formula	symmetry	case	functional	remark	result	experimental value
intermetallic HfPd3	#221	-	r²SCAN	-	volumetric mass density 13.10 g/cm^3; average nearest-neighbor distance 2.815 Å; average bond length from Hf to its 12 closest atoms 2.815 Å	-
ZnCd3SSe2Te	#8	+2% uniaxial strain along [010]	GGA-PBEsol	-	E_strained − E_unstrained 1.592 meV/atom; uniaxial stress (tension positive) 0.941 GPa	-
intermetallic TiTaCu	#129	at 6 GPa	GGA-PBEsol	without LO-TO splitting	highest-frequency Γ mode without LO–TO splitting 274 cm^-1	-
2H-SnS2	P-3m1	-	DFT-LDA	-	V/N 21.4 Å³ per atom	-
AuCdAlTe3	Cm	-	GAM	-	min. optical phonon freq. at Γ (imag. as negative) 17.12 cm^-1	-
tetragonal barium peroxide	#139	-3% biaxial strain in the (110) plane	PET-OMat-S (machine-learned potential)	-	E_strained − E_unstrained 14.49 meV/atom; average in-plane stress (tensile positive) -4.979 GPa	-
In	I4/mmm	+2% uniaxial strain along [001], other dimensions held	r²SCAN	-	electron-phonon resistivity at 300 K 11.0 μΩ cm	unstrained In (face-centered tetragonal, I4/mmm): resistivity 8.8 μΩ cm (295 K)
indium gallium aluminum phosphide In3Ga2Al2P7	#160	-	GGA-PBEsol	-	elastic stiffness coefficient c13 41.68 GPa; elastic stiffness coefficient c33 150.4 GPa; elastic stiffness coefficient c44 35.38 GPa; Poisson's ratio (Hill) 0.276; calculated Vickers hardness (empirical relation) 6.051 GPa; polycrystalline longitudinal elastic wave velocity v_l 5.693 km s⁻¹	-
intermetallic WMoRu2	#47	-	PET-OMAD-S (machine-learned potential)	-	V/N 14.4 Å³ per atom	-
Sc2NbSiO7	#8	-	AM05+U	doubtful: a missing or small moment may come from starting with too little spin, or none	calculated energy gap 0.00 eV	-
hafnium aluminum silicide Hf2AlSi2	#71	+1.6% biaxial strain in the (010) plane	HSE03	-	N(E) within ~0.2 eV of E_F 0.369 states/eV per atom; E_strained − E_unstrained 7.058 meV/atom; average in-plane stress (tensile positive) 3.999 GPa	-
Hf4TeSe3	#107	-	rev-vdW-DF2	doubtful: it includes the strain energy of another functional's geometry	ΔH_f -0.99 eV/atom	-